Computed values

[WC] Ta6AlSb [Pm-3] (remark: doubtful: it includes the strain energy of another functional's geometry): enthalpy of formation = -0.1 eV/atom
[PBE] InTaSe4 [P2/m] (remark: doubtful: it includes the strain energy of another functional's geometry): enthalpy of formation = -0.6 eV/atom
[PBE] Pb3STe2 [P-3m1]: enthalpy of formation = -0.4 eV/atom
[LDA] In2GeGa2Te5 [R3m] (remark: doubtful: it includes the strain energy of another functional's geometry): enthalpy of formation = -0.2 eV/atom
[PBE] YPdGaO4 [I4mm]: enthalpy of formation = -1.8 eV/atom
[r2SCAN] Sn8S2Se3Te3 [Pmm2] (remark: doubtful: it includes the strain energy of another functional's geometry): enthalpy of formation = -0.3 eV/atom
[PBE] Ag5HgSbO6 [P-31c] (remark: doubtful): enthalpy of formation = -0.5 eV/atom
[PBE] HfVGa4 [Pmmm]: enthalpy of formation = -0.1 eV/atom
[PBE+D3] Cs2BiSbO4 [C2], C2 order with 33% unlike pairs: enthalpy of formation = -1.4 eV/atom
[r2SCAN] ZrTiSi4 [P2/c]: enthalpy of formation = -0.5 eV/atom
[PET-OMat-S (machine-learned potential)] TiWAs2 [Imm2]: enthalpy of formation = -0.4 eV/atom
[PET-OMat-S (machine-learned potential)] Hg2PCl [R3m]: enthalpy of formation = -0.2 eV/atom
[PBE] Li2NbAsO6 [R-3]: enthalpy of formation = -2.0 eV/atom
[PBE+U] Na2Cr3BiO8 [R-3m]: enthalpy of formation = -2.0 eV/atom
[PBEsol] V3PdCu3In [P4mm]: enthalpy of formation = 0.0 eV/atom
[SevenNet-0+D3(BJ) (machine-learned potential)] SiO2 [P1]: enthalpy of formation = -2.8 eV/atom; vs experimental value: SiO2 (tridymite): formation enthalpy -217.1 kcal/mol
[PBEsol] BaMn2SnO6 [P4/mmm]: enthalpy of formation = -1.9 eV/atom
[r2SCAN+D4] AgAuI2 [P3m1] (remark: doubtful: it includes the strain energy of another functional's geometry): enthalpy of formation = -0.3 eV/atom
[LDA] Sn2OH2 [C2/m]: enthalpy of formation = -0.4 eV/atom
[PBEsol] CoPdNi2Ge4 [Pm]: enthalpy of formation = -0.4 eV/atom
[r2SCAN+rVV10] Ga3B2P5 [R3m] (remark: doubtful: it includes the strain energy of another functional's geometry): enthalpy of formation = -0.2 eV/atom
[r2SCAN] PbTa4C4Sn [P3m1]: enthalpy of formation = 0.1 eV/atom
[PBE+U] Li14Mn2O9 [P-3]: enthalpy of formation = -2.0 eV/atom
[PBE] In2AlSbAs2 [P3m1]: enthalpy of formation = -0.2 eV/atom
[PBEsol] Ti2NbN3 [Pmmn]: enthalpy of formation = -1.7 eV/atom
[PBE] A15 V3Ni (remark: doubtful: it includes the strain energy of another functional's geometry): enthalpy of formation = -0.1 eV/atom
[vdW-DF-C09] Hg4SnSe4Te [R3m]: enthalpy of formation = -0.3 eV/atom
[PBE] Mg4Cd3O7 [R-3m]: enthalpy of formation = -1.9 eV/atom
[PBEsol] Sr2ScNbO6 [P4/mmm]: enthalpy of formation = -3.2 eV/atom
[rVV10] TiSiC2 [P63mc] (remark: doubtful: it includes the strain energy of another functional's geometry): enthalpy of formation = -0.1 eV/atom
[PBEsol] Au2BiScO4 [P-3m1]: enthalpy of formation = -1.4 eV/atom
[PBE+D3(BJ)] TiReS4 [P-6m2]: enthalpy of formation = -0.8 eV/atom